Formula  Case  Method  Boron 1s core-electron binding energy shift (ΔCEBE) from B bonded to 3 Cl in gaseous BCl3 [eV]
gaseous borane (BH3)  B atom (bonded to 3 H), single molecule in vacuum  all-electron r2SCAN ΔSCF on r2SCAN+rVV10 geometries  -2.12